* TaLuO4 in P2/c, No. 13, Ir on the Ta site (IrTa), substituted fraction x = 1/4: DFT (PBE) unit-cell edge length a 4.989 Å, lattice parameter b 5.723 Å, c-axis lattice parameter 5.272 Å, mean distance between the dopant and its 6 nearest neighbours 1.999 Å, lattice volume change on a per-atom basis -0.475 %
* CuTi in P-6m2, No. 187, (11-20) facet, film 6.6 angstroms in thickness: EAM (force field) surface energy σ 1.67 J m-2
* GaAlInP2As in Cm: LAK (remark: doubtful: it includes the strain energy of another functional's geometry) energy relative to the composition-weighted average of GaAl2P2As and GaIn2P2As in their Cm forms 17.82 meV per atom
* Al6CoRh3Ru2 in Pmmm, No. 47, Fe on the Rh site (FeRh) (8-fold site), 8.33% Fe substitution: DFT (PBE) unit-cell edge length a 3.003 Å, lattice parameter b 4.192 Å, c-axis lattice parameter 12.57 Å, mean distance between the dopant and its 8 nearest neighbours 2.580 Å, lattice volume change on a per-atom basis -0.299 %
* Bi3SbS2Te3Se in Cm, No. 8: optB88-vdW ΔHf -0.32 eV/atom
* Ru2Cl3Br3 in Amm2, No. 38: r2SCAN meta-GGA (remark: doubtful) electronic DOS in a window of about ±0.4 eV centered on the Fermi energy 0.577 states/eV per atom
* GaInSb2 in Pmn21, No. 31, (100) facet, film 8.9 angstroms in thickness: DFT (PBE) electron affinity (EA) 3.89 eV
* SrBa3 in Fm-3m, No. 225: DFT (PBE) electronic DOS in a window of about ±0.4 eV centered on the Fermi energy 1.514 states/eV per atom, VRH shear modulus G 5.53 GPa, Hill-averaged Young's modulus 13.87 GPa, mixing energy relative to Sr and Ba in the Im-3m structure 3.609 meV per atom, Hill-averaged Poisson ratio 0.254
* ZnSn5O6 in Pmm2, No. 25: PBE+D3(BJ) bulk modulus B 37 GPa
* SnGeSi in P3m1, No. 156: DFT (PBE) electronic DOS in a window of about ±0.4 eV centered on the Fermi energy 0.074 states/eV per atom
* MoSTe in Cm, sheet, 2 layers: PBE+D3(BJ) VBM depth below vacuum 4.89 eV
* In2AlSc3N6 in P31m, No. 157, neutral Sc monovacancy (VSc), 36-atom host supercell: r²SCAN+D3(BJ) total spin moment ms of the cell 3 μB, max. atomic spin moment ms 0.573 μB
* Ba5P4 in Pnma, No. 62, (001) facet, film 8.4 angstroms in thickness: DFT (PBEsol) electron affinity (EA) 1.34 eV
* VTiHfN3 in P3m1, No. 156, neutral Ti monovacancy (v_Ti), 24-atom host supercell: r2SCAN meta-GGA electronic DOS in a window of about ±0.4 eV centered on the Fermi energy 0.402 states/eV per atom
* CrNbGe in P-62m, No. 189, (10-10) facet, film 11.6 angstroms in thickness: r2SCAN meta-GGA (remark: doubtful) electron work function 4.30 eV
* NbSi3C4 in P3m1, Al substituting for Si (site 2 of 3), 1 in 12: r2SCAN meta-GGA ΔE_sub 0.18 eV
* GaInSeTe in Cm, No. 8, sheet, 1-layer: PET-OMat-S+D3(BJ) (machine-learned potential) ΔHf -0.31 eV/atom
* In2NAs in P3m1, No. 156, (11-20) facet, film 5.9 angstroms in thickness: DFT (PBE) mean NN distance 2.269 Å, slab thickness between the outermost nuclei 4.915 Å, min. internuclear distance 2.099 Å
* TiHfO4 in Pmma, No. 51, (100) facet, film 3.9 angstroms in thickness: HSE06 hybrid DFT VBM depth below vacuum 8.17 eV
* ZB InAs, (110) facet, film 17.2 angstroms in thickness: HSE06 hybrid DFT electron affinity (EA) 4.13 eV; vs experiment: electron affinity = 4.9 eV (single crystal, (110) face, photoelectric threshold minus gap)
* alpha-LiBO2, (010) facet, film 10.9 angstroms in thickness: DFT-LDA VBM depth below vacuum 6.71 eV
* Ni2SrAs2 in I4/mmm, No. 139, (101) facet, film 3.9 angstroms in thickness: DFT (PBE) surface energy σ 0.67 J m-2
* YGa2 in P6/mmm, (11-20) surface, 4.2 Å film: DFT (PBEsol) (remark: doubtful: it includes the strain energy of another functional's geometry) surface energy σ 1.39 J m-2
* SnTaS4 in P2/m, No. 10, neutral S monovacancy (VS) (next to 2 Sn and 1 Ta), relative to the pure elements, supercell of 24 atoms: PBE+D3(BJ) formation enthalpy 1.27 eV
* Al4Cu3 in C2/m, No. 12, neutral Al monovacancy (VAl) (next to 7 Al and 5 Cu), 35-atom host supercell: DFT (PBE) avg. 1NN radial relaxation around the defect (+ outward, − inward) -0.040 Å, max. displacement of host atoms 0.269 Å
* WMo2Si6 in C222, (001) surface, 19.7 Å film: HSE06 hybrid DFT calculated band gap 0.00 eV
* Sr2SbPSe6, sheet: HSE06 hybrid DFT VBM depth below vacuum 6.68 eV
* rock-salt TiN in Fm-3m, (001) surface, 4.2 Å film: DFT (PBEsol) electron work function 2.63 eV; vs experiment: TiN (Fm-3m): work function = 3.75 eV
* ZrTeSe, sheet: DFT (PBEsol) ΔHf -1.07 eV/atom
* Au3Ag5 in P-6m2, neutral Ag vacancy (site 1 of 3), 24-atom cell, Ag-rich: PET-OMat-S (machine-learned potential) formation enthalpy 0.71 eV
* B1 HfN, (001) facet, film 11.2 angstroms in thickness: DFT (PBEsol) mean NN distance 2.207 Å, slab thickness between the outermost nuclei 9.153 Å, min. internuclear distance 2.148 Å
* α-cristobalite GeO2 in P41212, (001) surface, 7.2 Å film: HSE06@PBE calculated min. direct gap 3.816 eV; vs experiment: bulk GeO2 (rutile, P42/mnm): band gap = 4.68 eV